compound	symmetry	theory	remark	result
MgCu2-type SrAl2	Fd-3m	PW91	-	density of states N(E) averaged over approximately EF ± 0.2 eV 0.485 states/eV per atom
hexagonal InCuSc₂O₄	P6̄m2	DFT-PBEsol	without LO-TO splitting	highest optical phonon frequency at Γ 711 cm⁻¹